DFT results

OH⁻ attack on a Si(OSiH₃)(OH)₂-OSiH₃ cluster representing SiO₂ with Si–O bond rupture in aqueous medium, no further explicit waters, etchant at 1 mol/L, associative path by ωB97M-V/SMD//B3LYP-D4 (remark: this method missed its lab check; the change with temperature is unreliable; with so few waters the barrier may be far off) → Gibbs free energy of activation ΔG‡ at 80 °C for the greatest climb from the reactants or any previously reached minimum 57.0 kJ/mol, log10 of the Eyring rate constant per bond (s⁻¹) at 80 °C and 1 M etchant 4.4